First-principles data

When BaHgO$_2$ [No. 166] is calculated with r²SCAN+rVV10, the lowest optic-mode frequency ω$_{opt}$,min is 79 1/cm, the top of the phonon spectrum at Γ with the LO–TO correction applied is 714 1/cm and the total hyperbolic bandwidth is 232 1/cm.